Simulation summary

DFT-r2SCAN run on scandium contact to SiGe(110) finished: interface energy = -2.76 J/m^2
r2SCAN+rVV10 with HSE06 band edges run on pyrochlore gadolinium titanate (100) covered by c-BN(100) (remark: 4f levels left out) finished: VBO (BN relative to Gd2Ti2O7) = 1.82 eV, CBO (BN relative to Gd2Ti2O7) = 3.12 eV
r2SCAN+rVV10 run on hexagonal ScAl3C3(0001) deposited on cubic silicon(111) finished: minimum distance across the interface d_min = 2.00 Å
r2SCAN+rVV10 with HSE06 band edges run on Immm Sr2PdO3(001) on F-43m CdS(110) finished: VBO (Sr2PdO3 relative to CdS) = 0.59 eV, CBO (Sr2PdO3 relative to CdS) = 0.51 eV
HSE06 + spin-orbit coupling run on junction between aluminum antimonide and gallium antimonide (substrate: AlSb(110)) finished: CBO (GaSb relative to AlSb) = -0.607 eV, VBO (AlSb relative to GaSb) = -0.495 eV, computed bandgap of AlSb = 1.543 eV, computed bandgap of GaSb = 0.441 eV; vs experiment: the interface of GaSb with AlSb: conduction band offset 0.5 eV (in size, superlattice, photoemission), valence band offset 0.4 eV (GaSb's edge is the higher, 300 K)
r2SCAN+rVV10 with HSE06 band edges run on P63/mmc CrSb(0001) on R-3m UO2F2(0001) (remark: this method failed a lab check: a barrier's change between two metals on one substrate) finished: n-type barrier height = 1.10 eV, p-type barrier height = 3.21 eV
r2SCAN+rVV10 run on η′-Cu6Sn5(100) deposited on hexagonal ruthenium(0001) finished: ideal work of separation (W_sep) = 3.18 J/m^2, minimum distance across the interface d_min = 2.50 Å, Φ(Cu6Sn5) − Φ(Ru) = -0.57 eV
r2SCAN with HSE06 band edges run on Ta5Sb4 contact to silicon(110) (remark: this method failed its lab check) finished: n-type barrier height = 0.49 eV, p-type barrier height = 0.63 eV
r2SCAN+rVV10 run on rock-salt holmium arsenide (100) deposited on tetragonal tin(110) finished: ideal work of separation (W_sep) = 0.83 J/m^2, minimum distance across the interface d_min = 3.02 Å, Φ(HoAs) − Φ(Sn) = -0.56 eV
r2SCAN+rVV10 with HSE06 band edges run on zinc-blende beryllium telluride (100) covered by orthorhombic strontium bismuth tantalate (100) finished: VBO (SrBi2Ta2O9 relative to BeTe) = -3.32 eV, CBO (SrBi2Ta2O9 relative to BeTe) = -1.97 eV
r2SCAN+rVV10 with HSE06 band edges run on P42/mnm SnO2(100) on R-3c AlF3(01-12) finished: VBO (SnO2 relative to AlF3) = 2.14 eV, CBO (SnO2 relative to AlF3) = -5.75 eV
r2SCAN+rVV10 run on Cmcm Al2TiO5(011) on Fm-3m PbSe(111) finished: ideal work of separation (W_sep) = 0.26 J/m^2, minimum distance across the interface d_min = 2.81 Å, interface dipole potential step ΔV = 0.14 eV
r2SCAN+rVV10 with HSE06 band edges run on 1L-molybdenum diselenide/1L-antimonene (remark: this method failed a lab check: barrier for holes) finished: VBO (antimonene relative to MoSe2) = 0.685 eV
DFT-r2SCAN run on Mo2B on O-terminated diamond(001) finished: interface energy = -0.93 J/m^2
r2SCAN+rVV10 with HSE06 band edges run on 1L-magnesium thioaluminate/1L-tungsten disulfide finished: CBO (MgAl2S4 relative to WS2) = 0.864 eV
r2SCAN+rVV10 run on cubic TbHg(110) deposited on orthorhombic SrCaSi(001) (remark: this method failed a lab check: work of separation) finished: ideal work of separation (W_sep) = 1.27 J/m^2
r2SCAN+rVV10 with HSE06 band edges run on P-6m2 WC(10-10) on I-43d Sc4C3(110) (remark: this method failed a lab check: a barrier's change between two metals on one substrate) finished: n-type barrier height = 0.79 eV, p-type barrier height = 0.18 eV
r2SCAN+rVV10 with HSE06 band edges run on 1L-hafnium disulfide/1L-MoSTe (remark: unreliable, as it has next to no gap; this method failed a lab check: barrier for holes) finished: VBO (MoSTe relative to HfS2) = 1.669 eV
HSE06 + spin-orbit coupling run on junction between Al0.75Ga0.25As0.8125P0.1875 and aluminum arsenide (substrate: GaAs(001)) finished: CBO (AlAs relative to Al0.75Ga0.25As0.8125P0.1875) = -0.044 eV, VBO (Al0.75Ga0.25As0.8125P0.1875 relative to AlAs) = 0.074 eV, computed bandgap of Al0.75Ga0.25As0.8125P0.1875 = 1.941 eV, computed bandgap of AlAs = 1.971 eV
HSE06 + spin-orbit coupling run on CdS/CdS0.75Se0.25 on InP(001) finished: CBO (CdS0.75Se0.25 relative to CdS) = -0.033 eV, VBO (CdS relative to CdS0.75Se0.25) = -0.211 eV, computed bandgap of CdS = 2.092 eV, computed bandgap of CdS0.75Se0.25 = 1.848 eV
r2SCAN+rVV10 run on R3m BaTiO3(11-20) on Cm AlGa3N4(010) [wurtzite (11-20)] finished: ideal work of separation (W_sep) = 1.64 J/m^2, minimum distance across the interface d_min = 1.76 Å
r2SCAN+rVV10 with HSE06 band edges run on rhodium(111)/TiO2-terminated strontium titanate (001) finished: n-type barrier height = 0.59 eV
r2SCAN+rVV10 with HSE06 band edges run on CuAu(101)/sodium chloride (110) finished: n-type barrier height = 3.05 eV
r2SCAN with HSE06 band edges run on ZrNi2Si2 contact to SiGe(110) (remark: this method failed its lab check) finished: n-type barrier height = 0.71 eV, p-type barrier height = 0.32 eV